Within PBEsol on rescaled r2SCAN geometries, an unsupported 0.93-nm-thick nanosheet with (010) faces, made of orthorhombic rhodium silicide RhSi (Pnma, #62) (6-monolayer film, J ∥ [001], 300 K) (remark: not checked against measurements) is found to have a ballistic conductance per unit width of 2.31 G₀/nm, a Sharvin conductance per unit cross section GSh/A of 0.194 ×10¹⁵ S/m², a per-area ballistic conductance ratio (G/A)/(G/A)_bulk of 0.808 and a CRTA conductivity divided by the bulk value at identical τ of 0.439.

A pair made of substitutional C on the O site and substitutional Ga on the Al site (C_O–Ga_Al) in alpha-Al2O3 (q = +2) was studied in r2SCAN, where its Bader partial charge q on one oxygen atom lying 2.1 Å from the defect center equals -1.40 e, its Bader partial charge q on one oxygen atom lying 2.2 Å from the defect center equals -1.39 e, its Bader partial charge q on one aluminum atom lying 2.4 Å from the defect center equals 2.49 e, its average Bader charge of 2 O atoms 2.4 Å from the defect center equals -1.59 e, its Bader partial charge q on one oxygen atom lying 2.5 Å from the defect center equals -1.61 e and its average Bader charge of 2 Al atoms 2.6 Å from the defect center equals 2.50 e.

P loss from adsorbed MoP(PF3)4 to give Mo(PF3)4* and P* on β-Mo2N(001) with Mo/N termination was studied in r2SCAN+rVV10//rev-vdW-DF2 (remark: this method puts whole depositions too far uphill; a pose with a barely broken bond is lower), where its reaction energy with each species adsorbed separately equals -1.12 eV.

Within PBEsol + non-self-consistent spin-orbit coupling on rescaled r2SCAN geometries, an isolated [111] nanowire with a diameter of 0.42 nm, made of cubic tantalum nitride TaN (Fm-3m, #225) (10 atoms per unit cell, composition Ta5N5) is found to have a smearing-broadened DOS(EF) for an in-gap Fermi level of 0.0013 states/(eV atom).

Within r2SCAN, Ba on Ga's site in Ga3AlP4 (P-43m) (an ordered alloy) is found to have a net atomic charge of Ba from Bader analysis, defect charge state +1 of 1.30 e, a net atomic charge of Ba from Bader analysis, defect charge state 0 of 1.30 e and a net atomic charge of Ba from Bader analysis, defect charge state -1 of 1.29 e.

Pt at a substitutional site (Pt_Ge) in Ge-I (at the measured lattice, charge 0, atom: Ge with 1 Pt at 2.39 Å and 3 Ge at 2.44 to 2.49 Å, 2.4 Å from the defect) was studied in r2SCAN (remark: the ground state's spin is unsure), where its ground-state partial charge on germanium from Bader analysis equals 0.24 e and its shift in the QTAIM atomic charge of Ge from its value in the defect-free crystal equals 0.24 e.

A Ga atom (bonded to 4 O; 3.96 Å from the defect) at an O vacancy holding two H (charge 0; as two H on metals; the missing O was bonded to 3 In and 1 Ga; nearest metals Ga at 1.9 Å, In at 2.3 Å, In at 2.4 Å, In at 2.8 Å and Zn at 3.3 Å) in low-density amorphous InGaZnO4 (5.53 g/cm³) was studied in r2SCAN (remark: such values missed their lab check; a learned potential made the glass; includes a lasting rearrangement of the glass), where its ⁷¹Ga C_Q equals 10.9 MHz and its EFG asymmetry parameter η equals 0.78.

SiH3Cl adsorbed on Ni/Si-terminated NiSi(111) precovered with 0.6 iPr-dad per nm² (1.54 nm² cell, iPr-dad: 1,4-diisopropyl-1,4-diazabutadiene) was studied in RPBE//rev-vdW-DF2 (remark: the same calculation in rev-vdW-DF2 missed its lab check on clean surfaces; an adsorbed state may be short-lived), where its adsorption energy (negative values indicate binding) equals 0.10 eV.

AlHCl/D0_23-ZrAl3(110) (Al-terminated) was studied in rev-vdW-DF2, where its q_ads (Bader) equals -0.70 e, its adsorption-induced work function shift Δφ for a surface area of 1.47 nm² per adsorbate equals 0.39 eV and its highest harmonic vibrational frequency of the adsorbate equals 1256 cm⁻¹.

An ordered monolayer of the thiol C6H5F9S (R-SH → RS* + ½ H2, R = 1H,1H,2H,2H-perfluorohexyl) on clean Pt(111) single-crystal surface (molecular coverage 2.5 nm⁻², 1 per periodic cell) was studied in optB88-vdW on rev-vdW-DF2 geometries (remark: not checked against measurements; noisy by about 0.05 eV), where its WF of the uncoated surface equals 6.00 eV.

Substitutional Ir on the Ge site (Ir_Ge) in argutite (GeO2) (chemical potentials referenced to the elemental phases) was studied in HSE06 (remark: a hybrid suits this metal reservoir poorly; not checked against measurements), where its formation energy ΔEf with the Fermi level at the center of the bandgap equals 3.10 eV, its favored charge state for the Fermi level at the gap center equals 0.00 e, its defect formation energy at the valence band maximum (q = +1) equals 1.66 eV, its defect formation energy at the valence band maximum (q = 0) equals 3.10 eV and its defect formation energy at the valence band maximum (q = -1) equals 5.91 eV.

Within r2SCAN, an O vacancy with added S near the interface of orthorhombic Hf0.5Zr0.5O2(100) on amorphous SiO2 (0.3 Å into the orthorhombic Hf0.5Zr0.5O2 from interface 1) (remark: one site in one model; shallow levels aren't counted; a charge that is stable in HSE06 wasn't tried in r2SCAN) is found to have an equilibrium defect charge state for EF at the orthorhombic Hf0.5Zr0.5O2 VBM of 2 e and a lowest-energy charge state with the Fermi level at the conduction-band minimum of orthorhombic Hf0.5Zr0.5O2 of 0.00 e.